We ran RPBE//rev-vdW-DF2 on the reaction (Cp)* → cyclo[CCHCHCHCH]* + H* on Ir(111) precovered with 3.9 N per nm² (periodic surface cell of 1.03 square nanometres) and found that its reaction barrier measured from the adsorbed reactant is 1.06 eV, its reverse activation barrier from the separately adsorbed products is 0.55 eV and its TS energy shift, covered minus clean surface, gas-referenced is 0.39 eV. When Ni/Au(111) (single adatom, B step, triangular microfacet) is calculated with DFT (PBEsol) (remark: the same calculation in r2SCAN+rVV10 missed its lab check on barriers; the adatom is metastable, as it's lower once it enters or rearranges the surface), the upper-terrace diffusion barrier (hopping) is 0.127 eV, the diffusion barrier for hopping along the lower step edge is 0.392 eV, the step-descent barrier by hopping, from the upper step edge is 0.628 eV, the ΔEES for the hopping mechanism, ETS(descent) − ETS(terrace) is 0.383 eV, the Eex for descent of the step (from the upper edge) is 0.221 eV and the excess energy of the exchange-descent transition state over the terrace-diffusion transition state is -0.024 eV. We ran DFT-LDA on layered hexagonal (held flat) GaN with Mg on 12.5% of the cation sites and Mo on 4.17% of the cation sites (stress-free, one quasi-random Ga40Mg6Mo2N48 cell) (remark: not checked against measurements) and found that its relative energy (wurtzite phase = 0) is 322.0 meV per formula unit. We ran LAK on r2SCAN geometries on a Ga atom (bonded to 5 O; to 4 O without the defect; 3.47 Å from the defect) at an O vacancy (charge +2; the missing O was bonded to 3 Ga; nearest metals Ga at 1.8 Å, Ga at 2.1 Å, Ga at 2.8 Å, In at 3.1 Å and Ga at 3.5 Å) in amorphous In-Ga oxide (In:Ga = 1:2) (remark: such values missed their lab check; a learned potential made the glass) and found that its ⁷¹Ga quadrupolar coupling constant C_Q is -22.1 MHz. We ran RPBE on rescaled r2SCAN geometries on a Br_i center in VSi2 (space group P6222) (most stable configuration, Br on the site of a displaced Si atom, 5 V and 9 Si neighboring Br, host Si left off lattice positions, relative to Br2 gas) (remark: not checked against measurements; the lowest interstitial has a host atom off its site, which may take a high barrier to reach; in the undisturbed crystal it would dissolve less, bind to vacancies much more strongly and perhaps move faster) and found that its E_sol (no ZPE) is 7.91 eV and its impurity solution energy after r2SCAN zero-point correction is 7.93 eV. We ran ωB97X-D3(BJ) on gaseous Sc(NMe2)3⁻ (doublet, anion of: tris(dimethylamido)scandium) and found that its Sc–N distance (center to ligand) is 2.042 Å and its nitrogen–scandium–nitrogen angle is 110 degrees. We ran HISS on an N vacancy with added 2 H near the interface of Si3N4 on the polar faces of Al0.25Ga0.75N (1.2 Å into the amorphous Si3N4 from interface 1, the metal face, (0001), of Al0.25Ga0.75N against Si3N4) (remark: one site in one model; not checked against measurements) and found that its energy released on binding 2 free H atoms at constant charge +2 is 5.80 eV, its energy released on binding 2 free H atoms at constant charge +1 is 5.68 eV, its energy released on binding 2 free H atoms at constant charge 0 is 4.55 eV, its energy released on binding 2 free H atoms at constant charge -1 is 4.59 eV, its dissociation energy into 2 free H atoms, Fermi level at midgap of Al0.25Ga0.75N is 5.68 eV and its Eb(2 H), free-atom reference, positive if bound, EF at EC(Al0.25Ga0.75N) is 4.59 eV. We ran PBE0-D3(BJ)//ωB97X-D3(BJ) on the gas-phase dissociative electron attachment e⁻ + SeH(NEt2) → Se(NEt2) + H⁻ (remark: not checked against measurements) and found that its thermochemical threshold at 0 K is 2.01 eV. We ran binary-encounter-Bethe (BEB) theory on G0W0 levels//ωB97X-D3(BJ) on gaseous NbO(NH2)3 (name: triamidooxoniobium) (remark: not checked against measurements; a structure keeps a stray imaginary mode) and found that its maximum total EI cross section is 15.3 Å² and its electron energy at which the ionization cross section peaks is 79 eV. We ran r2SCAN meta-GGA on substitutional hydrogen on an oxygen site, H_O, in amorphous indium tungsten zinc oxide (In:W:Zn = 3:1:2) (charge: 0, H–Zn bonds: 1.60 Å and 2.01 Å, nearest O to H: 2.58 Å) (remark: a learned potential made the glass) and found that its QTAIM charge of H is -0.41 e. We ran DD-PBE0 on HSE06 geometries on P_Si–Al_Si in zircon-type HfSiO4 (charge +1, spin 1/2, about Cs symmetry, nucleus: Al with 4 O at 1.70 to 1.81 Å, part of the defect, 1.81 Å from the atom with the most spin) (remark: the isotropic part lacks core polarization) and found that its isotropic hyperfine parameter a for ²⁷Al is -21.8 MHz and its axial part b of the aluminum-27 hyperfine interaction (A∥ = A_iso + 2b) is 1.46 MHz. We ran r2SCAN meta-GGA on an excess Au atom in non-crystalline La2O3 (midgap Fermi level) (remark: not checked against measurements; a learned potential made the glass) and found that its ground-state charge state is 1 e.